Simulation summary

adsorbate-free Ru(0001), band of the N-C stretch of CH3 bonded to N (one mode per cell) at the reacting site after the step NMe2* → NMe* + CH3* (earlier: NMe2 is adsorbed alone), slab model with a cell area of 1.0 nm² / rev-vdW-DF2 (remark: not checked against measurements; the product may have lower forms) / absolute IR intensity A per cell (E-field perpendicular to the surface): 5.9 km/mol
hydroxylated (-111) face of monoclinic-phase HfO$_{2}$ with singly coordinated OH at 2.3 nm⁻² and bridging OH at 2.3 nm⁻², band of the bend of OH bonded to two Hf (the 4th highest in wavenumber of 4 such; one mode per cell) at the reacting site after the step O-H* + SiCl4 → O-SiCl3* + HCl, slab model with a cell area of 1.3 nm² / rev-vdW-DF2 (remark: not checked against measurements; the product may have lower forms) / absolute IR intensity A per cell (E-field perpendicular to the surface): 5.5 km/mol
a-InGaZnO$_{4}$ (6.9 OH/nm²), band of the O-H stretch of weakly hydrogen-bonded OH bonded to two Zn (one mode per cell) at the reacting site after the step O-H* + O-MoO2Cl* → (O)2MoO2* + HCl (earlier: MoO2Cl2 binds at O-H and loses Cl as HCl), slab model with a cell area of 1.2 nm² / r2SCAN+rVV10 (remark: not checked against measurements; one small patch, and a learned potential made the glass; the product may have lower forms) / absolute IR intensity A per cell (E-field perpendicular to the surface): 11 km/mol
(110)-oriented silicon with hydrogen surface termination outside the reaction site, band of the Si-H stretch of SiH bonded to three Si (2 modes per cell) beside the reacting site before the step PH3(g) → PH2* + H* (at two bonded surface atoms (bare Si and bare Si)), slab model with a cell area of 1.3 nm² / DFT (PBEsol) (remark: not checked against measurements) / absolute IR intensity A per cell (E-field perpendicular to the surface): 16 km/mol
hydroxylated α-cristobalite SiO$_{2}$(101) (single silanols, 4.9 OH/nm²), band of the bend of OH bonded to Si (mixed with the Si-O stretch of OH bonded to Si; motion of the slab's own bonds; one mode per cell) at the reacting site before the step O-H* + Ru(EtCp)(dmpd) → O-Ru(EtCp)* + Hdmpd (dmpd = 2,4-dimethylpentadienyl), slab model with a cell area of 1.6 nm² / DFT (PBEsol) (remark: not checked against measurements; rough, from few k-points) / IR intensity per cell summed over both in-plane directions: 110 km/mol
α-Al$_{2}$O$_{3}$(0001) (hydroxylated, terminal OH: 5.1 nm⁻², bridging OH: 5.1 nm⁻²), band of the antisymmetric Al-O stretch of OH bonded to three Al (mixed with the bend of OH bonded to Al; motion of the slab's own bonds; 9 modes per cell), slab model with a cell area of 1.4 nm² / r2SCAN+rVV10 (remark: not checked against measurements) / absolute IR intensity A per cell (E-field perpendicular to the surface): 0.0 km/mol
hydrogen-terminated Si$_{0.5}$Ge$_{0.5}$(100) (2×1 reconstruction, one hydrogen atom at each end of every dimer), band of the Hf-Si stretch of Si bonded to three Ge and Hf (mixed with the motion of the slab's own bonds; one mode per cell) at the reacting site after the step Si-H* + HfCl4 → Si-HfCl3* + HCl, slab model with a cell area of 1.2 nm² / r2SCAN+rVV10 (remark: not checked against measurements; one random arrangement of the alloy; the product may have lower forms; less sure, as it couples to atoms that were held) / absolute IR intensity A per cell (E-field perpendicular to the surface): 7.4 km/mol
β-phase Si$_{3}$N$_{4}$ (10-10) surface with areal densities of 4.5 NH$_{2}$/nm² and 4.5 NH/nm², band of the scissor of NH2 bonded to Si (2 modes per cell) at the reacting site before the step N-H* + SiMe3(NMe2) → N-SiMe3* + HNMe2, slab model with a cell area of 1.3 nm² / rev-vdW-DF2 (remark: not checked against measurements) / absolute IR intensity A per cell (E-field perpendicular to the surface): 35 km/mol
adsorbate-free Ir(111), band of the umbrella of CH3 bonded to Al and Ir (one mode per cell) at the reacting site before the step Cl* + AlMe2* → AlMe2Cl (earlier: AlMe2Cl monomer dissociates at its bond to Cl), slab model with a cell area of 1.0 nm² / DFT (PBEsol) (remark: not checked against measurements) / absolute IR intensity A per cell (E-field perpendicular to the surface): 1.1 km/mol
adsorbate-free Rh(111), band of the symmetric Rh-Al stretch of Al bonded to two C and three Rh (mixed with the motion of the slab's own bonds; one mode per cell) at the reacting site before the step Cl* + AlMe2* → AlMe2Cl (earlier: AlMe2Cl monomer dissociates at its bond to Cl), slab model with a cell area of 1.0 nm² / rev-vdW-DF2 (remark: not checked against measurements) / absolute IR intensity A per cell (E-field perpendicular to the surface): 3.2 km/mol
adsorbate-free Mo(110), band of the rock of CH2 bonded to C and Ru (mixed with the rock of CH3 bonded to C; the lower in wavenumber of 2 such; one mode per cell) at the reacting site after the step Ru(dmbd)(CO)3 → Ru(dmbd)(CO)2* + CO* (dmbd = 2,3-dimethylbutadiene), slab model with a cell area of 1.1 nm² / rev-vdW-DF2 (remark: not checked against measurements; the product may have lower forms) / absolute IR intensity A per cell (E-field perpendicular to the surface): 0.7 km/mol